Simulation summary

A Zn atom (bonded to 4 O; 3.01 Å from the defect) at interstitial H (charge -1; as a hydroxyl; nearest metals Zn at 2.4 Å, In at 2.6 Å, Ga at 2.6 Å, Ga at 2.6 Å and Zn at 2.7 Å) in amorphous In-Ga-Zn oxide (In:Ga:Zn = 1:3:6) was studied in r2SCAN (remark: such values missed their lab check; a learned potential made the glass; metals trap two of the electrons, and in HSE06 such forms are almost never as stable as charge +1), where its quadrupole coupling C_Q of ⁶⁷Zn equals 18.7 MHz and its field-gradient asymmetry η equals 0.55.
A Zn atom (bonded to 4 O at 1.90 to 2.01 Å) in amorphous In-Ga-Zn-O (In:Ga:Zn = 2:1:3) (quenched, defect-free, sample ID 4) was studied in r2SCAN (remark: such values missed their lab check; a learned potential made the glass), where its quadrupole coupling C_Q of ⁶⁷Zn equals 20.0 MHz and its field-gradient asymmetry η equals 0.71.